compound	symmetry	system	theory	result	measured
rock-salt PbSe	Fm-3m	at 6 GPa	DFT-PBEsol	lattice parameter a 5.916 Å; crystal density 9.179 g/cm3; average nearest-neighbor distance ⟨d_NN⟩ 2.958 Å; shortest Pb nearest-neighbour distance 2.958 Å; longest Pb–neighbour distance in the first coordination sphere 2.958 Å; change in cell volume -8.931 %	PbSe (NaCl type, Fm-3m) at ambient pressure: a = 6.127 Å (300 K); PbSe (cubic, Fm-3m) at ambient pressure: density = 8.15 g/cm³
hexagonal Li3P	P63/mmc	+0.5% biaxial strain in the (11-20) plane	DFT-PBEsol	lattice parameter a 4.216 Å; c-axis lattice parameter 7.546 Å; crystal density 1.486 g/cm3; average nearest-neighbor distance ⟨d_NN⟩ 2.466 Å; shortest P nearest-neighbour distance 2.428 Å; longest P–neighbour distance in the first coordination sphere 2.746 Å	unstrained Li3P (hexagonal, P63/mmc): a = 4.264 Å, density = 1.43 g/cm³
TiTaCu2	P-6m2	-	DFT (r2SCAN)	lattice parameter a 2.743 Å; c-axis lattice parameter 9.077 Å; crystal density 9.992 g/cm3; average nearest-neighbor distance ⟨d_NN⟩ 2.743 Å	-
BeZnSeTe	R3m	[0001] axis strained uniaxially by +2%	DFT-PBEsol	lattice parameter a 3.957 Å; c-axis lattice parameter 19.81 Å; crystal density 5.210 g/cm3; average nearest-neighbor distance ⟨d_NN⟩ 2.337 Å; shortest Zn nearest-neighbour distance 2.448 Å; longest Zn–neighbour distance in the first coordination sphere 2.646 Å	-